ordered Ba₀.₅Sr₀.₅ZrO₃ (R3m, rhombohedral), at 5 gigapascals by r2SCAN => calculated smallest direct gap 3.888 eV